We ran RPBE-D3//r2SCAN+rVV10 on atomic O adsorbed on amorphous SiO2 with 4.1 F per nm² (coverage of 0.69 × 10¹⁴ cm⁻²) (remark: not checked against measurements; distant slab atoms move, so it may depend on the cell's size; one small patch, and a learned potential made the glass; the surface is metastable, as it has a lower form; a bond of the surface opens) and found that its adsorbate binding energy Eb (more negative = stronger binding) is -1.62 eV and its adsorption energy referenced to half a gas-phase O2 molecule is 1.28 eV.
We ran RPBE//rev-vdW-DF2 on H2 adsorbed on the (10-15) face of ruthenium with an existing adlayer of 2.4 EtCp/nm² (surface cell area 1.69 nm²) (remark: the same calculation in rev-vdW-DF2 missed its lab check on clean surfaces; it may split as it lands) and found that its adsorption energy ΔE_ads (exothermic negative) is -0.10 eV.
When OH on the bare TiN(100) surface (non-dissociative adsorption, θ = 0.86 nm⁻²) is calculated with r2SCAN+rVV10 (remark: this method missed its lab check), the adsorbate binding energy Eb (more negative = stronger binding) is -4.07 eV.
When BuSH adsorbed on fluorinated monoclinic HfO2(-111), with 18.3 F per nm² (coverage 0.76 per nm², intact) is calculated with HSE06-D3//r2SCAN+rVV10 (remark: not checked against measurements; the surface is metastable, as it has a lower form; a bond of the surface opens), the adsorbate binding energy Eb (more negative = stronger binding) is -1.14 eV.
When MoOBr2 on O-precovered Mo(110) (8.0 O/nm²) (surface cell area 1.12 nm²) is calculated with RPBE//rev-vdW-DF2 (remark: the same calculation in rev-vdW-DF2 missed its lab check on clean surfaces), the adsorption energy ΔE_ads (exothermic negative) is -1.99 eV.
When CO2/β-Si3N4(0001) with 6.0 F nm⁻² and 6.0 NH nm⁻² (non-dissociative adsorption, θ = 0.67 nm⁻²) is calculated with rev-vdW-DF2//r2SCAN+rVV10 (remark: not checked against measurements), the adsorbate binding energy Eb (more negative = stronger binding) is -0.19 eV.
We ran RPA+rSE@PBEsol//r2SCAN+rVV10 on AlCl3 adsorbed on hydroxylated β-Ga2O3(010), with 5.8 terminal OH and 5.8 bridging OH per nm² (coverage 0.73 per nm², intact) (remark: not checked against measurements; counts from the monomer, though the vapour can be largely dimers; at best metastable, as a reacted form is lower in r2SCAN+rVV10) and found that its adsorbate binding energy Eb (more negative = stronger binding) is -2.57 eV.
When Cu(111) with adsorbed P(CH3)3 is calculated with optB88-vdW//rev-vdW-DF2 (remark: the same calculation in rev-vdW-DF2 missed its lab check), the adsorption energy ΔE_ads (exothermic negative) is -1.51 eV and the formation energy relative to CH4(g), PH3(g) and H2(g) is -0.17 eV.
When EtCpH* on Ir(211) (EtCpH: 1-ethylcyclopentadiene) is calculated with rev-vdW-DF2 (remark: this method missed its lab check), the adsorption energy ΔE_ads (exothermic negative) is -3.48 eV and the formation energy w.r.t. CH4(g) + H2(g) is 3.62 eV.
We ran rev-vdW-DF2 on W(110) with adsorbed CH4 (remark: this method missed its lab check) and found that its adsorption energy ΔE_ads (exothermic negative) is -0.12 eV.
When SiH3F adsorbed on Si-terminated CoSi2(111) is calculated with rev-vdW-DF2 (remark: this method missed its lab check), the adsorption energy ΔE_ads (exothermic negative) is -0.26 eV and the formation energy relative to HF(g), SiH4(g) and H2(g) is -1.36 eV.
We ran r2SCAN+rVV10 on HBr adsorbed on the fluorinated wurtzite ZnO(10-10) surface with a surface F density of 11.9 nm⁻² (non-dissociative adsorption, θ = 0.75 nm⁻²) (remark: not checked against measurements; the surface is metastable, as it has a lower form; at best metastable, as a reacted form is lower in r2SCAN+rVV10) and found that its adsorbate binding energy Eb (more negative = stronger binding) is -0.46 eV.
When SiH4 precursor or reactant on an unpassivated monoclinic ZrO2(001) surface (non-dissociative adsorption, θ = 0.93 nm⁻²) is calculated with rev-vdW-DF2//r2SCAN+rVV10 (remark: not checked against measurements; the surface is metastable, as it has a lower form; at best metastable, as a reacted form is lower in r2SCAN+rVV10; a bond of the surface opens), the adsorbate binding energy Eb (more negative = stronger binding) is -1.20 eV.
When SiH4 coadsorbed with a pre-existing N(CH3)2 adlayer (3.7 per nm²) on Si-terminated C54-TiSi2(111) (surface cell area 1.36 nm²) is calculated with optB88-vdW//rev-vdW-DF2 (remark: the same calculation in rev-vdW-DF2 missed its lab check on clean surfaces; an adsorbed state may be short-lived; it may split as it lands), the adsorption energy ΔE_ads (exothermic negative) is -0.32 eV.
We ran r2SCAN+rVV10 on H2S on amorphous Al2O3 bearing 7.2 nm⁻² F (non-dissociative adsorption, θ = 0.90 nm⁻²) (remark: not checked against measurements; one small patch, and a learned potential made the glass; the surface is metastable, as it has a lower form; a bond of the surface opens) and found that its adsorbate binding energy Eb (more negative = stronger binding) is -0.90 eV.
We ran rev-vdW-DF2//r2SCAN+rVV10 on dicobalt hexacarbonyl tert-butylacetylene adsorbed on Ge(100)-(2×1), with one H on each dimer atom (coverage 0.78 per nm², intact) (remark: not checked against measurements) and found that its adsorbate binding energy Eb (more negative = stronger binding) is -0.54 eV.
When BH3 adsorbed on Si(100)-(2×1), with one Cl on each dimer atom (coverage 0.85 per nm², intact) is calculated with HSE06-D3//r2SCAN+rVV10 (remark: not checked against measurements; counts from the monomer, though the vapour can be largely dimers; at best metastable, as a reacted form is lower in r2SCAN+rVV10), the adsorbate binding energy Eb (more negative = stronger binding) is -0.35 eV.
When AlCl3/a-InGaZnO4 with 6.9 surface OH groups per nm² (non-dissociative adsorption, θ = 0.86 nm⁻²) is calculated with RPA@PBEsol//r2SCAN+rVV10 (remark: not checked against measurements; one small patch, and a learned potential made the glass; counts from the monomer, though the vapour can be largely dimers; the surface is metastable, as it has a lower form; a bond of the surface opens), the adsorbate binding energy Eb (more negative = stronger binding) is -2.57 eV.
When Al(N(CH3)2)2(CH3) adsorbed on Al-terminated Al3Ta(110) is calculated with RPBE//rev-vdW-DF2 (remark: the same calculation in rev-vdW-DF2 missed its lab check), the adsorption energy ΔE_ads (exothermic negative) is -1.32 eV and the formation energy taking Al(s), CH4(g), NH3(g) and H2(g) as the reference states is 3.60 eV.
When acetylacetone (enol) adsorbed on fluorinated rutile SnO2(110), with 4.7 terminal F and 4.7 bridging F per nm² (coverage 0.78 per nm², intact) is calculated with ωB97M-V//r2SCAN+rVV10 (remark: not checked against measurements; depends on the slab's thickness), the adsorbate binding energy Eb (more negative = stronger binding) is -1.02 eV.
We ran ωB97M-V//r2SCAN+rVV10 on AlMe3 adsorbed on chlorinated rutile TiO2(110), with 2.6 terminal Cl and 2.6 bridging Cl per nm² (non-dissociative adsorption, θ = 0.87 nm⁻²) (remark: not checked against measurements; depends on the slab's thickness; counts from the monomer, though the vapour can be largely dimers; at best metastable, as a reacted form is lower in r2SCAN+rVV10) and found that its adsorbate binding energy Eb (more negative = stronger binding) is -1.29 eV.